Calculated properties

Within revPBE+D3, rutile SnO2 (P42/mnm) (at 12 GPa) is found to have a direction-averaged hole mass m_h (harmonic mean) of 1.432 m_e.

zinc-blende BN (ε_biax = +1% in the (111) plane) was studied in PBE, where its direction-averaged hole mass m_h (harmonic mean) equals 0.522 m_e, its energy relative to the unstrained structure equals 3.707 meV per atom and its mean in-plane normal stress in the tension-positive convention equals 9.744 GPa.